Calculated properties

HSE06 on r2SCAN geometries predicts that an O atom (bonded to 2 Ga and 2 Zn; to 2 Ga and 1 Zn without the defect; 2.74 Å from the defect) at interstitial H (charge -1; as H on metal; nearest metals Ga at 1.6 Å, Zn at 3.0 Å, In at 3.0 Å, Zn at 3.1 Å and Ga at 3.2 Å) in a-InGaZnO4 cooled at a rate of 270 × 10¹² K/s (remark: such values missed their lab check; a learned potential made the glass; usually not the lowest form at this charge; includes a lasting rearrangement of the glass) has a ¹⁷O quadrupolar coupling constant C_Q of -3.25 MHz.